Compound  Symmetry  System  Method  Remark  Result
beta-Si3N4  P63/m  Pd on Si's site, charge +1, spin 1/2, about Cs symmetry, nucleus: N with 3 Si at 1.73 to 1.74 Å, 4.51 Å from the atom with the most spin, mean of 2 alike  r2SCAN on HSE06 geometries  -  quadrupole coupling eQVzz/h of ¹⁴N -1.97 MHz; net spin on the atom (in its Voronoi cell) 0.037 electrons
wurtzite AlN  P63mc  Si_Al–N_i center, charge -1, spin 1/2, about C1 symmetry, nucleus: N with 3 Al at 1.84 to 1.95 Å and 1 Si at 1.85 Å, 1.85 Å from the atom with the most spin  DD-PBE0 on HSE06 geometries  this charge is never the stable one; the sign means little, as η is near 1  quadrupole coupling eQVzz/h of ¹⁴N -1.26 MHz
tetragonal rutile SnO2  -  N_O–N_O center, charge +1, spin 1/2, about C1 symmetry, nucleus: N with 1 N at 1.42 Å and 2 Sn at 2.09 to 2.13 Å, part of the defect and with the most spin  r2SCAN on HSE06 geometries  this charge is never the stable one  quadrupole coupling eQVzz/h of ¹⁴N -4.31 MHz; net spin on the atom (in its Voronoi cell) 0.658 electrons
sinoite (Si2N2O)  -  B_Si–N_O center, charge -1, spin 1/2, about C1 symmetry, nucleus: N with 3 Si at 1.71 to 1.74 Å, 2.72 Å from the atom with the most spin  r2SCAN on HSE06 geometries  -  quadrupole coupling eQVzz/h of ¹⁴N -2.00 MHz; net spin on the atom (in its Voronoi cell) 0.040 electrons
hexagonal BN  -  Mg_B–Si_B center, at the measured lattice, charge +1, spin 1/2, about C1 symmetry, nucleus: N with 1 B at 1.39 Å, 1 Si at 1.63 Å and 1 Mg at 1.97 Å, 2.6 Å from the atom with the most spin  r2SCAN on HSE06 geometries  -  quadrupole coupling eQVzz/h of ¹⁴N -1.24 MHz; net spin on the atom (in its Voronoi cell) 0.122 electrons
alpha-Al2O3  R-3c  N_O–Zr_Al center, charge +1, spin 1/2, about C1 symmetry, nucleus: N with 3 Al at 1.91 to 2.05 Å and 1 Zr at 2.18 Å, part of the defect and with the most spin  r2SCAN on HSE06 geometries  -  quadrupole coupling eQVzz/h of ¹⁴N 5.80 MHz; net spin on the atom (in its Voronoi cell) 0.797 electrons
monoclinic HfO2  P21/c  Nb_Hf–N_i center, charge -1, spin 1/2, about C1 symmetry, nucleus: N with 1 O at 1.43 Å, 1 Nb at 2.10 Å and 2 Hf at 2.12 to 2.18 Å, part of the defect, 2.1 Å from the atom with the most spin  r2SCAN on HSE06 geometries  this charge is never the stable one  quadrupole coupling eQVzz/h of ¹⁴N 7.28 MHz; net spin on the atom (in its Voronoi cell) 0.023 electrons
wurtzite GaN  -  F_N–Fe_Ga center, charge +1, spin 2, about Cs symmetry, nucleus: N with 3 Ga at 1.91 to 1.94 Å and 1 Fe at 1.95 Å, 1.95 Å from the atom with the most spin  r2SCAN on HSE06 geometries  -  quadrupole coupling eQVzz/h of ¹⁴N -1.12 MHz; net spin on the atom (in its Voronoi cell) 0.116 electrons
diamond-cubic Ge  -  N_Ge–O_i center, at the measured lattice, charge 0, spin 1/2, about C1 symmetry, nucleus: N with 3 Ge at 1.92 to 1.97 Å, part of the defect, 3.03 Å from the atom with the most spin  r2SCAN on HSE06 geometries  -  quadrupole coupling eQVzz/h of ¹⁴N -3.56 MHz; net spin on the atom (in its Voronoi cell) 0.100 electrons
monoclinic ZrO2  P21/c  N_O–N_O center, charge +2, spin 1, on the O site with 3 Zr at a mean 2.09 Å and the O site with 3 Zr at a mean 2.09 Å, about C1 symmetry, nucleus: N with 1 N at 1.26 Å and 3 Zr at 2.29 to 2.38 Å, part of the defect, 1.26 Å from the atom with the most spin  r2SCAN on HSE06 geometries  the ground state is unsure  quadrupole coupling eQVzz/h of ¹⁴N -1.49 MHz; net spin on the atom (in its Voronoi cell) 0.719 electrons
ZrSiO4  I41/amd  N on O's site next to N on O's site, charge -1, spin 1/2, about C1 symmetry, nucleus: N with 1 Si at 1.66 Å and 2 Zr at 2.04 to 2.19 Å, part of the defect, 2.76 Å from the atom with the most spin  r2SCAN on HSE06 geometries  this charge is never the stable one  quadrupole coupling eQVzz/h of ¹⁴N 1.24 MHz; net spin on the atom (in its Voronoi cell) 0.155 electrons